Simulation summary

Ca3Ga2Ge3O12 [Ia-3d] / r2SCAN shifted to the HSE06 gap / static refractive index n(0) 1.82 / high-frequency dielectric constant ε_∞ 3.30 / n at 589 nm 1.84 / Abbe value 51 / photon energy at which the direct absorption coefficient reaches 1 μm⁻¹ 5.26 eV / calculated absorption onset relative to the band gap 0.14 eV; vs lab value: refractive index 1.846 (at 589 nm)
C8H17Cl4N3O4Sn [Ima2] / r2SCAN+rVV10 / ΔH_f -0.57 eV per atom
Cs2Ag2Ni(SCN)6·2H2O [P21/c] / DFT-HSE06 / calculated smallest direct band-gap energy E_g,dir 4.42 eV
Rb4PdP2S8 [P-1, triclinic] / r2SCAN+rVV10 / band center ε_3p − E_VBM of occupied S states -2.28 eV
Th5Sn4 [P63/mcm], 119Sn Mössbauer spectrum / DFT-r2SCAN / ⟨δ⟩ relative to CaSnO3 or SnO2 1.89 mm/s
V6Si5 [Ibam, orthorhombic] / DFT-r2SCAN / shear elastic modulus 131 GPa / modulus of elasticity 315 GPa / Poisson's coefficient ν 0.21 / ρ 5.21 g/cm^3 / modulus of hydrostatic compression 178 GPa / Ranganathan–Ostoja-Starzewski anisotropy index 0.09; vs lab value: V6Si5 (Ti6Ge5 type, Immm): density 5.09 g/cm³
Ni4RuPt3 [C2/m, monoclinic] / DFT-r2SCAN / elastic constant C11 339 GPa / elastic constant C12 180 GPa / elastic constant C13 139 GPa / elastic constant C22 328 GPa / elastic constant C23 182 GPa / elastic constant C33 365 GPa
C9H10NO9Tb [P-1, triclinic] / r2SCAN+rVV10 shifted to the HSE06 gap (remark: 4f levels left out) / photon energy at which the direct absorption coefficient reaches 1 μm⁻¹ 3.77 eV / calculated absorption onset relative to the band gap 0.02 eV / photon energy at which the direct absorption coefficient reaches 10 μm⁻¹ 3.78 eV / direct-transition absorption coefficient α(589 nm) 0.00 per μm / ideal solar conversion efficiency of a 0.5 micron thick PV cell without phonon-assisted absorption 0.4 %
Rb2NdPuTe4 [P2/m, monoclinic] / DFT-HSE06 (remark: 4f levels left out) / calculated smallest direct band-gap energy E_g,dir 1.91 eV
Ba3Ni2Al2 [Pbcm, orthorhombic] / DFT-r2SCAN / ⟨V_Bader⟩(Ba) 29.8 Å^3 / ⟨V_Bader⟩(Ni) 24.8 Å^3 / ⟨V_Bader⟩(Al) 26.3 Å^3
MnTaTe4 [C2/m] / r2SCAN+rVV10 / Mn-site V_zz 2.07 ×10²¹ V/m² / EFG asymmetry (Mn) 0.70 / unsigned quadrupole coupling constant (QCC) of Mn 16.5 MHz / highest ν_NQR(Mn) 4.60 MHz / Ta-site V_zz 13.5 ×10²¹ V/m² / EFG asymmetry (Ta) 0.73
U3Si2C2 [I4/mmm] / DFT-r2SCAN / uranium 6d occupation number per atom 2.6 / band center ε_6d − E_F of occupied U states -3.51 eV / uranium 5f occupation number per atom 2.9 / band center ε_5f − E_F of occupied U states -0.93 eV / silicon 3p occupation number per atom 2.3 / band center ε_3p − E_F of occupied Si states -3.14 eV